Simulation summary

## gaseous ZnH(CF3), name: hydrido(trifluoromethyl)zinc
ωB97X-D3(BJ) results
internuclear separation R(Zn–H): 1.528 Å
internuclear separation R(Zn–C): 1.996 Å
carbon–zinc–hydrogen angle: 180 degrees

## gaseous ZnH(SiMe3)⁻, doublet, anion of: hydrido(trimethylsilyl)zinc
ωB97X-D3(BJ) results
remark: the ion is at best metastable
zinc–hydrogen distance (centre to ligand): 1.618 Å
internuclear separation R(Zn–Si): 2.416 Å
hydrogen–zinc–silicon angle: 137 degrees

## gaseous ZnH(NH2)⁺, doublet, cation of: amidohydridozinc
ωB97X-D3(BJ) results
zinc–hydrogen distance (centre to ligand): 1.503 Å
internuclear separation R(Zn–N): 1.983 Å
hydrogen–zinc–nitrogen angle: 180 degrees

## gaseous ZnH(OH), name: hydrido(hydroxo)zinc
ωB97X-D3(BJ) results
zinc–hydrogen distance (centre to ligand): 1.514 Å
internuclear separation R(Zn–O): 1.777 Å
hydrogen–zinc–oxygen angle: 176 degrees

## gaseous ZnH(vinyl)
PBE0-D3(BJ) results
r(Zn-H) between the central atom and the ligand: 1.522 Å
r(Zn-C) between the central atom and the ligand: 1.914 Å
intrinsic atomic orbital (IAO) charge of the central Zn atom: 1.11 e
QTAIM atomic charge q(Zn) at the central atom: 0.79 e

## gaseous ZnH(vinyl)⁺, doublet, cation of: hydrido(vinyl)zinc
ωB97X-D3(BJ) results
zinc–hydrogen distance (centre to ligand): 1.515 Å
zinc–carbon distance (centre to ligand): 2.057 Å
carbon–zinc–hydrogen angle: 179 degrees

## gaseous ZnHMe⁺, doublet, cation of: hydrido(methyl)zinc
ωB97X-D3(BJ) results
zinc–hydrogen distance (centre to ligand): 1.533 Å
internuclear separation R(Zn–C): 2.188 Å
carbon–zinc–hydrogen angle: 180 degrees

## the transition state of the gas-phase ligand exchange SiH3N(CH3)2 + Zn(C2H5)2 → SiH2(CH2CH3)(N(CH3)2) + ZnH(C2H5), singlet path
ωB97X-D3(BJ) results
r(Zn–H) for the bond being formed: 2.06 Å
Mayer bond order of the developing zinc–hydrogen bond: 0.21

## gaseous ZnHI, name: hydridoiodozinc
ωB97X-D3(BJ) results
internuclear separation R(Zn–H): 1.528 Å
internuclear separation R(Zn–I): 2.411 Å
hydrogen–zinc–iodine angle: 180 degrees

## gaseous ZnH(OMe), name: hydrido(methoxo)zinc
ωB97X-D3(BJ) results
zinc–hydrogen distance (centre to ligand): 1.513 Å
internuclear separation R(Zn–O): 1.771 Å
hydrogen–zinc–oxygen angle: 176 degrees

## gaseous ZnH(SiMe3)⁺, doublet, cation of: hydrido(trimethylsilyl)zinc
ωB97X-D3(BJ) results
zinc–hydrogen distance (centre to ligand): 1.547 Å
internuclear separation R(Zn–Si): 2.611 Å
hydrogen–zinc–silicon angle: 180 degrees

## gaseous [ZnHBr]2
PBE0-D3(BJ) results
r(Zn-H) between the central atom and the ligand: 1.524 Å
r(Zn-Br) between the central atom and the ligand: 2.442 Å
intrinsic atomic orbital (IAO) charge of the central Zn atom: 1.16 e
QTAIM atomic charge q(Zn) at the central atom: 0.87 e
distance between the two central atoms: 3.315 Å

## gaseous ZnH(SH)⁺, doublet, cation of: hydrido(sulfanyl)zinc
ωB97X-D3(BJ) results
zinc–hydrogen distance (centre to ligand): 1.511 Å
internuclear separation R(Zn–S): 2.350 Å
hydrogen–zinc–sulfur angle: 180 degrees

## gaseous ZnH(OMe)⁻, doublet, anion of: hydrido(methoxo)zinc
ωB97X-D3(BJ) results
remark: the ion is at best metastable
zinc–hydrogen distance (centre to ligand): 1.627 Å
internuclear separation R(Zn–O): 1.900 Å
hydrogen–zinc–oxygen angle: 122 degrees

## gaseous ZnH(SMe)⁻, doublet, anion of: hydrido(methanethiolato)zinc
ωB97X-D3(BJ) results
zinc–hydrogen distance (centre to ligand): 1.628 Å
internuclear separation R(Zn–S): 2.299 Å
hydrogen–zinc–sulfur angle: 121 degrees

## gaseous ZnHMe
PBE0-D3(BJ) results
r(Zn-H) between the central atom and the ligand: 1.526 Å
r(Zn-C) between the central atom and the ligand: 1.926 Å
intrinsic atomic orbital (IAO) charge of the central Zn atom: 1.10 e
QTAIM atomic charge q(Zn) at the central atom: 0.77 e